DFT results

NbTe3Se8 (C2/m) | rVV10 (remark: doubtful: the cell and its end members may not have kept one structure) | formation energy referenced to the C2/m phases of TeSe2 and NbSe2 43.05 meV/atom